First-principles data

1. wurtzite SiC, for T = 600 K: r²SCAN cubic forces at classical thermal displacements percent of harmonic 15, four phonon percent of heat carrying phonons scattering 3, tunnelling percent of conductivity 0.00
2. CrF2 (space group P21/c): r²SCAN+U and HSE06 electronic permittivity 2.42, ionic permittivity 2.86, refractive index 1.56, birefringence 0.017, reflectance below the gap 0.047, electronic polarisability 3.01 Å³ per formula unit; vs observed: refractive index = 1.525 (at 589 nm, greatest principal value)
3. TbNi4Si (space group Cmmm): r²SCAN highest mode slope 3.4 cm-1/GPa, highest mode Gruneisen parameter 1.46, least Gruneisen parameter of modes from 50 cm-1 1.04, bulk modulus 168 GPa
4. CrN2 (space group P-6m2, hexagonal): r²SCAN strongest Raman line 1157 cm-1, strongest Raman line percent of area 93, strongest Raman line efficiency 94000 ×10⁻⁹ per cm per sr, total Raman efficiency 100000 ×10⁻⁹ per cm per sr, mean electronic permittivity 20.69
5. ordered LiTa0.25Nb0.75O3 (space group R3, rhombohedral): r²SCAN rms displacement at 298 K (Li, c) 0.133 Å, rms displacement at 298 K (Li, perpendicular to c) 0.113 Å, rms displacement at 298 K (Ta, c) 0.055 Å, rms displacement at 298 K (Ta, perpendicular to c) 0.059 Å, rms displacement at 298 K (Nb, c) 0.057 Å, rms displacement at 298 K (Nb, perpendicular to c) 0.061 Å
6. La2MgNiO6 (space group R-3, rhombohedral): r²SCAN+U highest phonon frequency 710 cm-1, mean phonon frequency 346 cm-1, Debye temperature of the mean phonon frequency 664 K, widest phonon gap 60 cm-1, zero point energy 64.3 meV/atom, isochoric specific heat at 298 K 0.423 J/(g K)
7. Gd2Zr2O7 (space group C2/m, monoclinic): r²SCAN mean phonon frequency (Gd) 139 cm-1, mean phonon frequency (Zr) 247 cm-1, mean phonon frequency (O) 397 cm-1
8. Mg2AsN3 (space group Cmc21, orthorhombic): r²SCAN theoretical least direct gap 3.44 eV
9. CuCr4TiSe8 (space group F-43m, cubic): r²SCAN+U and HSE06 static permittivity 16
10. NiScF6 (space group R-3, rhombohedral), for T = 600 K: r²SCAN+U median free path (heat carriers) 4.7 nm, median speed (heat carriers) 3.1 km/s, median lifetime (heat carriers) 1.5 ps
11. black dioptase (CuSiO3) (space group R-3), at 600 K: r²SCAN lattice thermal conductivity within one 100 nm grain (a) 2.6 W/(m K), lattice thermal conductivity within one 100 nm grain (b) 2.6 W/(m K), lattice thermal conductivity within one 100 nm grain (c) 2.7 W/(m K)
12. HfS2 (space group R-3m, rhombohedral), for T = 600 K: r²SCAN+rVV10 median speed (heat carriers along the best direction) 2.6 km/s, median lifetime (heat carriers along the best direction) 9.3 ps